## MnCN2 [Pnnm, orthorhombic]
PBE, unrelaxed results
mean altermagnetic splitting in PBE: 0.065 eV
largest altermagnetic splitting in PBE: 0.28 eV
largest site moment in PBE: 4.09 μB

## Sr2FeWO6 [P1, triclinic]
r2SCAN+U results
formation energy: -2.6 eV per atom

## BaFeSi2O6 [P4/m, tetragonal]
r2SCAN+U results
largest atomic moment: 3.45 μB
magnetisation: 0.00 T
lead of parallel spins over the best other order: -37 meV per magnetic atom

## NaAgCl4 [P21/c, monoclinic]
HSEsol results
computed least direct gap: 2.34 eV
density: 2.92 g/cm³
energy above competing phases: 43 meV/atom